Computed values

Task: estimate the r2SCAN result for cubic RhZrAs (#216).
Answer: compression modulus 160 GPa

Task: estimate the r2SCAN+U result for orthorhombic MgMnO₅As (#19).
Answer: compression modulus 62 GPa

Q: What does r2SCAN give for orthorhombic Ga₃PtRu₂ (#65)?
A: The compression modulus is 218 GPa.

Task: estimate the r2SCAN result for triclinic RuMgLa₂Sr₂O₈ (#2).
Answer: compression modulus 132 GPa

Task: estimate the r2SCAN result for orthorhombic CoNa₅H₈ (#65).
Answer: compression modulus 24 GPa

Q: What does r2SCAN give for Sc2Rh4ZnIn (R-3m)?
A: The compression modulus is 166 GPa.

Task: estimate the r2SCAN result for CeNiB4 (I4/mmm).
Answer: compression modulus 198 GPa

Task: estimate the r2SCAN result for monoclinic AlSrSiN₃ (#4).
Answer: compression modulus 172 GPa

Task: estimate the r2SCAN+rVV10 result for Ca10Bi3Sb3 (P-62m).
Answer: compression modulus 39 GPa

Q: What does r2SCAN give for La2NiSnN (P21/m)?
A: The compression modulus is 77 GPa.

Q: What does r2SCAN give for BaTeO3 (P21/m)?
A: The compression modulus is 48 GPa.

Task: estimate the r2SCAN result for full-Heusler SnZrCo₂.
Answer: compression modulus 162 GPa

Task: estimate the r2SCAN result for orthorhombic PdRhV (#63).
Answer: compression modulus 218 GPa

Task: estimate the r2SCAN result for monoclinic Zr₂Se₃ (#15).
Answer: compression modulus 79 GPa

Task: estimate the r2SCAN result for triclinic Ga₂In₅Ag₄ (#2).
Answer: compression modulus 60 GPa

Task: estimate the r2SCAN result for orthorhombic Pt₃Pd₄Hf (#71).
Answer: compression modulus 210 GPa